Simulation summary

Crystal; Space group; Method; Softest optical mode frequency at q = 0 (negative if unstable) [cm^-1]
LaSc2Al2 intermetallic; #127; SevenNet-l3i5 (machine-learned potential); 20.75
Sc2RuNi intermetallic; #225; DFT (PBEsol); 161.9
CoNiCu4 intermetallic; #8; MACE-MPA-0 (machine-learned potential); 105.5
V2Ru intermetallic; #164; PET-OMat-S (machine-learned potential); 209.7